Calculated properties

HSE06 ΔSCF on r²SCAN+rVV10 geometries run on bare amorphous InGaZnO4, surface Zn atom (bonded to 3 O, and to N of the adsorbate; 1.6 Å below the adsorbate-free surface's top heavy atom) beside intact adsorbed In(NMe2)3, coverage 0.86 per nm² (remark: its lab check passed, but had no case like this; one small patch, and a learned potential made the glass) finished: Zn 2p3/2 BE shift from the substrate signal = 0.26 eV
HSE06 ΔSCF on r²SCAN+rVV10 geometries run on hydroxylated wurtzite ZnO(0001), with 5.6 bridging OH per nm², surface Zn atom (bonded to 3 O, and to Cl of the adsorbate; 1.3 Å below the adsorbate-free surface's top heavy atom) beside reacted SiCl4 (split into Cl3Si (on O) and Cl (on Zn)), coverage 0.92 per nm² (remark: its lab check passed, but had no case like this; the slab has an unscreened polarization field; the slab's own field lowers the top's lines by roughly 0.2 eV against the substrate's; other products may be lower) finished: Zn 2p3/2 BE shift from the substrate signal = 0.08 eV